Calculated properties

With r²SCAN, we obtain for the Hf$_{9}$N$_{4}$S$_{8}$ (01$\bar{1}$2) surface (space group P$\bar{3}$m1) an E$_{surf}$ of 0.92 J/m^2.